DFT results

| Crystal | Space group | Case | Functional | Solution energy of Cl on the C site [eV] | ΔH_sol(Cl on C site) at saturation [eV] | Volume change per Cl atom substituting for C [Å³] |
|---|---|---|---|---|---|---|
| Hf5Al2C3 | R-3m | dilute Cl solute | r2SCAN meta-GGA | -0.09 | 2.81 | 5.2 |
| Ti2GaC MAX phase | - | Cl at infinite dilution | r2SCAN meta-GGA | -0.38 | 2.26 | 7.0 |